DFT results

Compound; Space group; Theory; Formation enthalpy [eV/atom]
rhombohedral CdGa10O16; #160; DFT-r2SCAN; -1.98
orthorhombic CaCuIn3; #62; DFT-r2SCAN; -0.34
triclinic Mn23SnF48; #1; r2SCAN+U; -2.92
trigonal Ta3Te2; #164; r2SCAN+D4; -0.05